First-principles data

InGaZnO<sub>4</sub>:Zr (R3m, 11.1% substitution on the In site, [Zr] = 1.4×10²¹ cm⁻³), crystalline, separate Ga and Zn layers, periodic dopants (q = 0), undoped r2SCAN cell, w/o SOC by LAK on r²SCAN geometries (remark: not checked against measurements) → theoretical undoped host band gap 1.981 eV